When cubic SrTiO3 (Pm-3m) with Ta on 3.7% of the Ti sites (6.2×10²⁰ cm⁻³) (periodic array of neutral dopants, at the undoped r2SCAN lattice, no spin-orbit coupling) is calculated with LAK on r2SCAN geometries (remark: the same calculation in HSE06 missed its lab check; forms that distort the whole host were lower), the computed change in the band gap (undoped host with as many electrons in jellium) is 0.053 eV, the optical effective mass (undoped host with as many electrons in jellium) is 0.750 m_e and the unscreened plasma energy (undoped host with as many electrons in jellium) is 1.07 eV.
When the reaction Al* + 3 F* + 3 CH3COOH(g) → Al vacancy + Al(CH3COO)3(g) + 3 HF(g) at a top Al atom (originally bonded to 6 F) on six-coordinate site of α-AlF3(01-12) (1.92 nm² surface cell) is calculated with HSE06-D3(BJ)//r2SCAN+rVV10 (remark: r2SCAN+rVV10 missed its lab check on which materials etch), the overall reaction energy per atom removed is 4.89 eV.
We ran r2SCAN+rVV10 on polar orthorhombic (Pca21) ZrO2 with Lu on 6.25% of the cation sites and compensating vacancies on 1.56% of the O sites (clamped to the polar phase's (001) plane at +2% biaxial strain, in its own lowest orientation, one quasi-random Zr30Lu2O63 cell) and found that its effective coordination number of Lu is 6.3, its mean bond length of Lu is 2.232 Å, its effective coordination number of Zr is 6.5, its mean bond length of Zr is 2.150 Å, its effective coordination number of O is 3.3 and its mean bond length of O is 2.154 Å.
When the reaction RuCp2* → Ru(Cp)* + (Cp)* on Al/Ru-terminated RuAl(110) is calculated with harmonic transition-state theory on RPBE//rev-vdW-DF2 (remark: the path may rise further; only an estimate, as no saddle converged; the reactant is unbound in this method, so this means little), the log10 of the forward rate constant in s⁻¹ (200 °C) is -10.8, the log10 of the forward rate constant in s⁻¹ (300 °C) is -6.7 and the log10 of the forward rate constant in s⁻¹ (400 °C) is -3.9.
We ran r2SCAN+rVV10 on a Cl atom (in a molecule with no bond to the surface; bonded to Si; one of 2 alike) of intact adsorbed SiMe2Cl2 on amorphous SiO2 with 4.1 OH groups/nm² (coverage 0.69 × 10¹⁴ cm⁻²) (remark: one small patch, and a learned potential made the glass; the surface is metastable, as it has a lower form) and found that its bond length Cl-Si is 2.07 Å and its height above the adsorbate-free surface's top heavy atom is -0.7 Å.
We ran HSE06 hybrid DFT on vacant As site near the boundary between HfO2 and GaAs(110) (3.1 Å from interface 1 toward the GaAs bulk, top (110) GaAs/HfO2 boundary, bonds to 4 Ga) (remark: one site in one model; the defect moves or rebonds away from this site) and found that its net spin moment (charge state +1) is 0.00 μB and its shortest distance across the vacancy, Ga-Ga (charge state +1) is 3.48 Å.
When a Ga atom (bonded to 4 O; to 5 O without the defect; 2.19 Å from the defect) at an O vacancy holding two H (charge +2; as one H on metal and a hydroxyl; the missing O was bonded to 2 Ga and 1 Zn; nearest metals Ga at 1.9 Å, Ga at 2.2 Å, Zn at 2.6 Å, Ga at 3.0 Å and Ga at 3.6 Å) in non-crystalline In–Ga–Zn oxide with [In]:[Ga]:[Zn] = 1:4:1 is calculated with r2SCAN meta-GGA (remark: not checked against measurements; a learned potential made the glass; without the cell's charged background, about 0.2 eV higher per unit of positive charge; with the core hole its sign may differ), the initial-state Ga 1s binding-energy shift (relative to its element's mean in the defect-free film) is 0.62 eV and the initial-state Ga 1s binding-energy shift (relative to the same atom without the defect) is 0.49 eV.
We ran HSE06 on r2SCAN geometries on an In atom (bonded to 5 O; to 6 O without the defect; 3.96 Å from the defect) at interstitial H (charge +1; as a hydroxyl; nearest metals Ga at 2.4 Å, In at 2.6 Å, Ga at 2.7 Å, Ga at 3.1 Å and Ga at 3.2 Å) in non-crystalline In–Ga–Zn oxide with [In]:[Ga]:[Zn] = 3:2:1 (remark: such values missed their lab check, which had only other elements; a learned potential made the glass; includes a lasting rearrangement of the glass) and found that its quadrupole coupling C_Q of ¹¹⁵In is 428 MHz.